Formula & Space group & Functional & Result \\
\hline
CrAsSe3 & Pnma & r2SCAN+rVV10 & theoretical minimum direct energy gap 0.58 eV \\
barium silver thorium selenide Ba2Ag2ThSe5 & C2/m & r2SCAN+rVV10 & nearest-neighbour Ag–Se distance 2.61 angstrom; nearest-neighbour Th–Se distance 2.90 angstrom; nearest-neighbour Ba–Se distance 3.22 angstrom \\
holmium copper tungsten oxide HoCuW2O8 & P2/c & DFT-r2SCAN & V_zz(Cu) 2.37 ×10²¹ V/m²; electric field gradient asymmetry η at the copper nucleus 0.84; magnitude of the Cu quadrupole coupling constant 12.6 MHz; highest Cu NQR frequency 7.00 MHz; V_zz(W) 21.5 ×10²¹ V/m²; electric field gradient asymmetry η at the tungsten nucleus 0.97 \\
barium aluminum germanide BaAlGe & P63/mmc & DFT-r2SCAN & λ at the reflectance dip 460 nm; reflectivity at the dip wavelength 34 % \\